Calculated properties

At the HSEsol level, a (010) slab of Mo2WGe6 (space group Immm) (16.4 Å film) shows a density of states within about 0.2 eV of the Fermi energy of 0.248 states/eV per atom.
According to DFT (PBEsol), a (110) slab of Nb2Te3 (space group P2_1/m) (9.5 Å film) has a density of states within about 0.2 eV of the Fermi energy of 0.312 states/eV per atom.
At the DFT (r2SCAN) level, Ce2Fe2O3S2 (space group I4/mmm) shows a density of states within about 0.2 eV of the Fermi energy of 1.083 states/eV per atom, a degree of spin polarisation around E_F of 85.90 % and a maximum site-projected spin moment of 3.155 μB.
At the DFT (PBEsol) level, the (001) surface of Ni4Au2Sn7 (space group C2/m) (8.2 Å film) shows a density of states within about 0.2 eV of the Fermi energy of 0.633 states/eV per atom.
According to DFT (r2SCAN), the (110) surface of RuCo2Al (space group Fm-3m) (4.1 Å film) has a density of states within about 0.2 eV of the Fermi energy of 0.775 states/eV per atom, a degree of spin polarisation around E_F of -34.11 % and a maximum site-projected spin moment of 1.916 μB.
At the v2-sregTM level, a film, in (001) orientation, of CuNb2 (about 9 Å thick) shows a density of states within about 0.2 eV of the Fermi energy of 1.048 states/eV per atom.
At the DFT (PBEsol) level, a film, in (110) orientation, of MoWNb (about 8 Å thick ({10-10} on the underlying hexagonal axes), with Al for the outermost W) shows a density of states within about 0.2 eV of the Fermi energy of 0.858 states/eV per atom.
At the SCAN+rVV10 level, CaFeSn3 (space group I4mm) shows a density of states within about 0.2 eV of the Fermi energy of 0.516 states/eV per atom, a degree of spin polarisation around E_F of -33.13 % and a maximum site-projected spin moment of 1.914 μB.
According to DFT (PBEsol), InPd8 (space group I4/mmm) has a density of states within about 0.2 eV of the Fermi energy of 1.153 states/eV per atom, a Hill shear modulus of 56.41 GPa, a Hill-averaged Young's modulus of 154.1 GPa, a c11 of 289.2 GPa, a c12 of 114.3 GPa and a c13 of 170.2 GPa.
At the hybrid DFT (HSE06) level, a (110) slab of Au2ZrMg3 (space group Pmc2_1) (12.1 Å film) shows a density of states within about 0.2 eV of the Fermi energy of 0.427 states/eV per atom.
At the hybrid DFT (HSE06) level, the (10-10) surface of Mg3Sc3Pd2Au (space group P-62m) (12.4 Å film) shows a density of states within about 0.2 eV of the Fermi energy of 0.660 states/eV per atom.
At the optB88-vdW level, a two-dimensional structure of SnSi4C3Ge2 (space group Imm2) (1 layer) shows a density of states within about 0.2 eV of the Fermi energy of 0.163 states/eV per atom.
At the r2SCAN+SOC level, a (110) slab of ordered SrMg0.5Zn0.5 (space group P4/mmm) (8.2 Å film) (remark: doubtful) shows a density of states within about 0.2 eV of the Fermi energy of 0.959 states/eV per atom.
At the DFT (r2SCAN) level, a (110) slab of BiSn2Sr2 (space group Cmmm) (13.1 Å film) shows a density of states within about 0.2 eV of the Fermi energy of 0.384 states/eV per atom.
According to DFT (r2SCAN), the (110) surface of ZnAl3 (space group P4/mmm) (6.0 Å film) has a density of states within about 0.2 eV of the Fermi energy of 0.475 states/eV per atom.
According to DFT (PBEsol), the (010) surface of CuClI (space group P-1) (11.7 Å film) has a density of states within about 0.2 eV of the Fermi energy of 1.172 states/eV per atom.
According to SOGGA, AuPt2Sr6 (space group P-31m) has a density of states within about 0.2 eV of the Fermi energy of 0.503 states/eV per atom.
According to vdW-DF2, the (10-10) surface of Sc3Ru3Ge2Si (space group P-62m) (6.0 Å film) has a density of states within about 0.2 eV of the Fermi energy of 0.852 states/eV per atom.
According to r2SCAN+SOC, a (100) slab of BiRhCa (space group Pnma) (10.9 Å film) has a density of states within about 0.2 eV of the Fermi energy of 0.503 states/eV per atom.
At the DFT (r2SCAN) level, a (001) slab of IrBa2O4 (space group I4/mmm) (13.2 Å film) shows a density of states within about 0.2 eV of the Fermi energy of 0.521 states/eV per atom.
At the WC level, a (100) slab of AuPd8 (space group I4/mmm) (4.1 Å film) shows a density of states within about 0.2 eV of the Fermi energy of 2.518 states/eV per atom.
According to MS0, a (110) slab of CrTa3 (space group P4/mmm) (6.7 Å film) has a density of states within about 0.2 eV of the Fermi energy of 1.288 states/eV per atom.
According to hybrid DFT (HSE06), a (110) slab of L21 CuNi2Sb (10.4 Å film) has a density of states within about 0.2 eV of the Fermi energy of 0.363 states/eV per atom.
At the DFT (r2SCAN) level, a (100) slab of CoZrSi (space group P4/nmm) (5.6 Å film) shows a density of states within about 0.2 eV of the Fermi energy of 0.760 states/eV per atom.